Simulation summary

1. clean C54-TiSi<sub>2</sub>(001), C atom (in C6H18HfN3; bonded to 3 H and N; C-N 1.45 Å) of reacted HfCp(NMe2)3 (split into C6H18HfN3 (on Si and Ti) and C5H5 (on Ti)), coverage 0.64 per nm²: r2SCAN+rVV10 (remark: the thin slab distorts; the surface is metastable, as it has a lower form; other products may be lower) C-H bond length (min) 1.10 Å, largest bonded C–H distance 1.11 Å, vertical offset Δz from the highest non-H atom of the pre-adsorption surface 4.9 Å
2. bare Co(0001) surface, C atom (in C2H5; bonded to 3 H and C, and to Co of the surface) of the adsorbed product of the step ZnEt* → Zn* + Et* (earlier: ZnEt2 dissociates at its bond to Et), coverage 1.19 per nm²: r2SCAN+rVV10 (remark: the product may have lower forms) C-H bond length (min) 1.09 Å, largest bonded C–H distance 1.13 Å, C-C bond distance 1.53 Å, C(adsorbate)-Co(surface) bond distance 2.39 Å, vertical offset Δz from the highest non-H atom of the pre-adsorption surface 2.5 Å
3. bare Ir(111), C atom (bonded to 2 H, N and C; one of 2 alike) of intact adsorbed HNEt2, coverage 0.98 per nm²: r2SCAN+rVV10 C-H bond length (min) 1.09 Å, largest bonded C–H distance 1.10 Å, bond distance R(C–N) 1.49 Å, C-C bond distance 1.52 Å, vertical offset Δz from the highest non-H atom of the pre-adsorption surface 3.0 Å
4. (2×1)-reconstructed Ge(100) surface with each dimer atom capped by one H, C atom (in C4H13N2Si; bonded to 3 H and N; one of 4 alike) of the adsorbed product of the step Ge-H* + SiH(NMe2)3 → Ge-SiH(NMe2)2* + HNMe2, coverage 0.78 per nm²: r2SCAN+rVV10 (remark: the product may have lower forms) C-H bond length (min) 1.09 Å, largest bonded C–H distance 1.10 Å, bond distance R(C–N) 1.45 Å, vertical offset Δz from the highest non-H atom of the pre-adsorption surface 2.0 Å
5. bare Cu(111) surface, C atom (bonded to 3 H and C; 2.8 Å above the adsorbate-free surface's top heavy atom) of intact adsorbed dicobalt hexacarbonyl tert-butylacetylene, coverage 0.67 per nm²: r2SCAN+rVV10 (remark: partly dissociated, with a bond stretched by over 18%) C-H bond length (min) 1.09 Å, largest bonded C–H distance 1.11 Å, C-C bond distance 1.53 Å
6. bare amorphous Al<sub>2</sub>O<sub>3</sub> substrate, C atom (bonded to 3 H and C; one of 2 alike) of intact adsorbed ZnEt2, coverage 0.90 per nm²: r2SCAN+rVV10 (remark: one small patch, and a learned potential made the glass; at best metastable, as a reacted form is lower; a bond of the surface opens) C-H bond length (min) 1.09 Å, largest bonded C–H distance 1.10 Å, C-C bond distance 1.53 Å, vertical offset Δz from the highest non-H atom of the pre-adsorption surface 0.8 Å
7. β-Si<sub>3</sub>N<sub>4</sub>(0001) termination carrying 6.0 OH + 6.0 NH per nm², C atom (bonded to 3 H and C; 1.8 Å above the adsorbate-free surface's top heavy atom; one of 2 alike) of intact adsorbed GaEt3, coverage 0.67 per nm²: r2SCAN+rVV10 (remark: the surface is metastable, as it has a lower form) C-H bond length (min) 1.09 Å, largest bonded C–H distance 1.10 Å, C-C bond distance 1.53 Å
8. AlN(10-10) surface with every topmost Al capped by one NH<sub>2</sub> and every topmost N by one H, C atom (bonded to 3 H and N; one of 8 alike) of intact adsorbed Hf(NMe2)4, coverage 1.08 per nm²: r2SCAN+rVV10 C-H bond length (min) 1.09 Å, largest bonded C–H distance 1.10 Å, bond distance R(C–N) 1.45 Å, vertical offset Δz from the highest non-H atom of the pre-adsorption surface 3.4 Å